{"compound": "titanium disilicide", "space_group": "Fddd", "system": "interstitial Ar (Ar(i)) diffusion, at rest Ar takes a site of Si and pushes that atom out, with a the shortest axis and c the longest, in the fastest direction, along [001], under 1 bar of Ar, as if the solution stayed dilute and no compound formed", "method": "RPBE + harmonic transition-state theory on rescaled r2SCAN geometries and vibrations", "remark": "not checked against measurements; the small cell strains the interstitial, raising its energy; the small cell strains the saddle, raising its energy; one saddle of the network is mostly a move of host atoms, with an assumed prefactor; an unconverged hop may be higher; a lower path may have been missed", "log₁₀ of the permeability Φ (atoms m⁻¹ s⁻¹) at 100 °C": -115.3, "log₁₀ of the permeability Φ (atoms m⁻¹ s⁻¹) at 400 °C": -57.4, "log₁₀ of the permeability Φ (atoms m⁻¹ s⁻¹) at 800 °C": -30.6}
{"compound": "tungsten disilicide", "space_group": "I4/mmm", "system": "interstitial He (He(i)) diffusion, in the fastest direction, within the (001) plane, under 1 bar of He, as if the solution stayed dilute and no compound formed", "method": "RPBE + harmonic transition-state theory on rescaled r2SCAN geometries and vibrations", "remark": "not checked against measurements", "log₁₀ of the permeability Φ (atoms m⁻¹ s⁻¹) at 100 °C": -69.2, "log₁₀ of the permeability Φ (atoms m⁻¹ s⁻¹) at 400 °C": -31.2, "log₁₀ of the permeability Φ (atoms m⁻¹ s⁻¹) at 800 °C": -13.5}